1. AgBGeSe4 (I-4): DFT (r2SCAN) absorption edge at α = 10 μm⁻¹ 2.018 eV, R(589 nm) 35.24 %, index of refraction at 589 nm 3.790, k at 589 nm 0.683, index of refraction at 193 nm 1.897, k at 193 nm 1.935
2. Sb2O3 (C2/m): rev-vdW-DF2 absorption edge at α = 10 μm⁻¹ 2.443 eV, R(589 nm) 28.61 %, index of refraction at 589 nm 3.266, k at 589 nm 0.318, index of refraction at 193 nm 1.647, k at 193 nm 1.856 [observed: Sb2O3 (valentinite): refractive index 2.35 (at 589 nm, anisotropic crystal)]